Computed values

Within PBE, a sheet of MoS2 is found to have an electron affinity of 4.22 eV.